Crystal & Symmetry & Method & Result \\
\hline
AgCuGa2Te2Se2 & C2 & r2SCAN+rVV10 & density 5.86 g/cm³; energy above the lowest-energy combination of other phases 34 meV atom⁻¹; cohesive energy Ec 3.37 eV per atom \\
In3CuCa2 & Cm & r2SCAN meta-GGA & density 5.47 g/cm³; energy above the lowest-energy combination of other phases 39 meV atom⁻¹; cohesive energy Ec 3.00 eV per atom; N(EF) 0.42 per eV per atom \\
Mg2Pd3In3 & P63/mcm & r2SCAN meta-GGA & density 7.98 g/cm³; energy above the lowest-energy combination of other phases 40 meV atom⁻¹; cohesive energy Ec 3.42 eV per atom; N(EF) 0.22 per eV per atom \\
Ga3AsTe2Se & Cm & rev-vdW-DF2 & density 5.29 g/cm³; energy above the lowest-energy combination of other phases 13 meV atom⁻¹ \\